DFT results

## Cu2 F3 Na1 S2 Si1 (P-4, no. 81), (101) surface plane
DFT (r2SCAN) results
remark: perhaps lowered by a distortion
surface formation energy: 0.37 J/m2

## Ca1 O6 Si1 Te1 (P-31c, no. 163), (10-12) surface plane
DFT (r2SCAN) results
surface formation energy: 1.10 J/m2

## Ag3 Au3 Ge10 P12 (C2, no. 5), (100) surface plane
r2SCAN+rVV10 results
remark: may be polar
surface formation energy: 1.00 J/m2

## Co3 Ir1 (P63/mmc, no. 194), (30-31) surface plane
DFT (r2SCAN) results
surface formation energy: 2.45 J/m2

## Cu2 Ge1 (P-62m, no. 189), (10-10) surface plane
DFT (r2SCAN) results
remark: perhaps lowered by a distortion
surface formation energy: 0.51 J/m2

## Al3 Au9 Sm2 (C2/c, no. 15), (20-1) surface plane
DFT (r2SCAN) results
surface formation energy: 1.08 J/m2

## iron diantimonide (FeSb2) (Pnnm, no. 58), (010) surface plane
DFT (r2SCAN) results
surface formation energy: 0.81 J/m2

## B2 Mg1 O6 Zr1 (R-3, no. 148), (01-12) surface plane
DFT (r2SCAN) results
surface formation energy: 0.91 J/m2

## In2 Mn1 Ni1 O6 (P21/c, no. 14), (010) surface plane
r2SCAN+U results
surface formation energy: 1.55 J/m2

## MnCoZn2 (Immm), (011) surface
DFT (r2SCAN) results
surface formation energy: 1.86 J/m2

## V1 W1 (Cmmm, no. 65), (021) surface plane
DFT (PBEsol) results
surface formation energy: 3.54 J/m2

## Bi1 Hg1 Se1 (P-3m1, no. 164), (0001) surface plane
r2SCAN+rVV10 results
surface formation energy: 0.17 J/m2

## Ge6 Ho1 Mn6 (P6/mmm, no. 191), (10-11) surface plane
DFT (r2SCAN) results
surface formation energy: 1.38 J/m2

## As3 Sb4 Se1 (Pm, no. 6), (110) surface plane
r2SCAN+rVV10 results
surface formation energy: 0.36 J/m2

## La2 Mg1 O4 (Pbcm, no. 57), (111) surface plane
DFT (r2SCAN) results
surface formation energy: 0.97 J/m2

## Sb2 Se1 Sr4 (Pbam, no. 55), (101) surface plane
r2SCAN+rVV10 results
surface formation energy: 0.63 J/m2

## Mg1 O3 Pd1 (C2/m, no. 12), (001) surface plane
r2SCAN+rVV10 results
remark: may be polar
surface formation energy: 1.92 J/m2

## In3 S2 Se2 (C2/m, no. 12), (40-1) surface plane
DFT (r2SCAN) results
surface formation energy: 0.21 J/m2

## Mo1 N2 Zr2 (I4/mmm, no. 139), (110) surface plane
DFT (PBEsol) results
surface formation energy: 1.72 J/m2

## Fe1 Ge2 La1 O7 (P21/c, no. 14), (100) surface plane
r2SCAN+U results
surface formation energy: 0.91 J/m2

## RaZnCl2F2 (Cmc21), (021) surface
DFT (r2SCAN) results
surface formation energy: 0.32 J/m2

## PbSiF6 (C2/c), (10-1) surface
r2SCAN+rVV10 results
surface formation energy: 0.37 J/m2

## cadmium selenide (CdSe) (Pa-3, no. 205), (210) surface plane
DFT (r2SCAN) results
surface formation energy: 0.34 J/m2

## MgAl2SiP4 (Pmc21), (100) surface
r2SCAN+rVV10 results
surface formation energy: 1.03 J/m2